First-principles data

Calculations on neutral Cu in an interstitial position in TaSn<sub>3</sub>S<sub>8</sub> [P2/m, monoclinic] (24-atom supercell) with BEEF-vdW yield an electronic DOS in a window of about ±0.4 eV centered on the Fermi energy of 0.213 states/eV per atom. With DFT-PBEsol, we obtain for Ti<sub>8</sub>HfVGe<sub>6</sub> [I-42m, tetragonal] an electronic DOS in a window of about ±0.4 eV centered on the Fermi energy of 0.888 states/eV per atom and a mixing enthalpy with respect to I4/mcm Ti<sub>4</sub>VGe<sub>3</sub> and I4/mcm Ti<sub>4</sub>HfGe<sub>3</sub> of -1.175 meV per atom. Calculations on a neutral Pd vacancy (next to 11 Pd and 1 Si) in Pd5Si [Cmcm] (36-atom cell) with TM yield an electronic DOS in a window of about ±0.4 eV centered on the Fermi energy of 0.738 states/eV per atom. With PBEsol+SOC, we obtain for GdV4Mn3O12 [Im-3] (remark: doubtful) an electronic DOS in a window of about ±0.4 eV centered on the Fermi energy of 0.649 states/eV per atom, a max. atomic spin moment m<sub>s</sub> of 6.602 μB and a maximum absolute local orbital moment of 0.097 μB. Calculations on a substitutional Ga dopant in hcp Ti (2.08% Ga-doped) with r2SCAN-L yield an electronic DOS in a window of about ±0.4 eV centered on the Fermi energy of 1.217 states/eV per atom. Calculations on Y<sub>15</sub>ScSi<sub>16</sub> [Fmm2, orthorhombic] with DFT-PBEsol yield an electronic DOS in a window of about ±0.4 eV centered on the Fermi energy of 0.543 states/eV per atom. Calculations on an Ag-for-Pt substitution (site 1 of 5) in NbPt<sub>12</sub>Zn<sub>3</sub> [P4/mmm, tetragonal] (substituted fraction x = 1/24) with DFT-r2SCAN yield an electronic DOS in a window of about ±0.4 eV centered on the Fermi energy of 0.610 states/eV per atom. With HISS, we obtain for trigonal BaSi2 [P-3m1] an electronic DOS in a window of about ±0.4 eV centered on the Fermi energy of 0.196 states/eV per atom. With optB88-vdW, we obtain for Mg2TiIr5B2 [P4/mbm] (remark: doubtful) an electronic DOS in a window of about ±0.4 eV centered on the Fermi energy of 0.232 states/eV per atom. With DFT-HSE06, we obtain for a Li-for-Cu substitution in TiNb<sub>3</sub>Co<sub>7</sub>Cu [R3m, rhombohedral] (substituted fraction x = 1/4) an electronic DOS in a window of about ±0.4 eV centered on the Fermi energy of 0.666 states/eV per atom. With DFT-r2SCAN, we obtain for VCr<sub>6</sub> [C2/m, monoclinic] an electronic DOS in a window of about ±0.4 eV centered on the Fermi energy of 0.576 states/eV per atom. Calculations on ordered NbMo<sub>0.5</sub>W<sub>0.5</sub>O<sub>5</sub> [P-4m2, tetragonal] with MS0 yield an electronic DOS in a window of about ±0.4 eV centered on the Fermi energy of 0.298 states/eV per atom and a mixing enthalpy with respect to P4/nmm NbMoO<sub>5</sub> and P4/nmm NbWO<sub>5</sub> of -3.061 meV per atom. With TM, we obtain for a neutral missing W atom (site 3 of 3) in TaVW<sub>4</sub>Mo<sub>2</sub> [P-4m2, tetragonal] (32-atom supercell) an electronic DOS in a window of about ±0.4 eV centered on the Fermi energy of 0.609 states/eV per atom. With DFT-r2SCAN, we obtain for Sb substituting for Se (next to 1 Mo and 2 Ti) in a sheet of Ti2ZrMoSe8 (1 in 16) an electronic DOS in a window of about ±0.4 eV centered on the Fermi energy of 0.260 states/eV per atom, a spin polarization around the Fermi energy of 28.10 %, a total spin moment per cell of 3.168 μB and a max. atomic spin moment m<sub>s</sub> of 1.793 μB. Calculations on TaNb<sub>2</sub>Mo<sub>5</sub> [Fmmm, orthorhombic] with r2SCAN+SOC yield an electronic DOS in a window of about ±0.4 eV centered on the Fermi energy of 0.565 states/eV per atom. Calculations on Ru<sub>3</sub>RhAl<sub>4</sub> [P4/mmm, tetragonal] with AM05 (remark: doubtful) yield an electronic DOS in a window of about ±0.4 eV centered on the Fermi energy of 0.585 states/eV per atom. With DFT-PBEsol, we obtain for RuIr3Si2 [Pmc21] an electronic DOS in a window of about ±0.4 eV centered on the Fermi energy of 0.519 states/eV per atom, a polycrystalline shear modulus in the Voigt-Reuss-Hill approximation of 124.9 GPa, a Hill-averaged Young's modulus of 329.5 GPa and a Poisson's ratio (Hill) of 0.319. With r2SCAN+SOC, we obtain for a La-for-Sr substitution in SrHgPb [Cmc2<sub>1</sub>, orthorhombic] (substituted fraction x = 1/8) an electronic DOS in a window of about ±0.4 eV centered on the Fermi energy of 0.332 states/eV per atom. With DFT-r2SCAN, we obtain for Cu<sub>2</sub>Au<sub>3</sub>Sn [P1, triclinic] (remark: doubtful: the cells may differ in a second way, such as a distortion that only some of them made, so their differences needn't come from the stated change) an electronic DOS in a window of about ±0.4 eV centered on the Fermi energy of 0.299 states/eV per atom. Calculations on a neutral missing S atom (next to 1 Hf and 2 Re) in HfRe<sub>3</sub>S<sub>4</sub>Te<sub>4</sub> [R3m, rhombohedral] (24-atom supercell) with optB88-vdW yield an electronic DOS in a window of about ±0.4 eV centered on the Fermi energy of 0.539 states/eV per atom. Calculations on a neutral La-on-Al antisite defect in La<sub>2</sub>Cu<sub>3</sub>Al [P6<sub>3</sub>/mmc, hexagonal] (36-atom supercell) with DFT-HSE06 yield an electronic DOS in a window of about ±0.4 eV centered on the Fermi energy of 0.495 states/eV per atom. Calculations on a neutral missing O atom in Mn<sub>2</sub>ZnO<sub>6</sub> [P-31m, trigonal] (27-atom supercell) with DFT-PBEsol yield an electronic DOS in a window of about ±0.4 eV centered on the Fermi energy of 0.391 states/eV per atom, a spin polarization around the Fermi energy of 98.87 %, a total spin moment per cell of 14 μB and a max. atomic spin moment m<sub>s</sub> of 2.183 μB. With BEEF-vdW, we obtain for a neutral missing Zr atom in ordered Zr<sub>0.8</sub>Ti<sub>0.2</sub>N [I4/m, tetragonal] (30-atom supercell) an electronic DOS in a window of about ±0.4 eV centered on the Fermi energy of 0.293 states/eV per atom. With DFT-r2SCAN, we obtain for a neutral Si-on-Se antisite defect (site 2 of 2) in Y<sub>4</sub>SiSe<sub>3</sub> [I4/mmm, tetragonal] (32-atom supercell) an electronic DOS in a window of about ±0.4 eV centered on the Fermi energy of 0.283 states/eV per atom.